Sn$_{2}$SeTe in Pmn2$_{1}$, no. 31 was studied in r2SCAN+rVV10, where its hole mass (harmonic mean over directions) equals 0.191 m_e.
Within HSE12, ZrNi$_{2}$Si$_{2}$ in I4/mmm, no. 139 ((100) biaxial strain, ε = -2%) is found to have a theoretical band gap of 0.00 eV.